Formula, Space group, Method, Single-crystal elastic constant C33 [GPa], Single-crystal elastic constant C44 [GPa], Single-crystal elastic constant C66 [GPa], expt.
eskolaite (Cr2O3), -, revPBE, 309, 135, 89.6, "C33 = 362 GPa (eskolaite, 298 K), C44 = 159 GPa (eskolaite, 298 K)"
Ti3GeC2, P63/mmc, BLYP, 290, 106, 117, -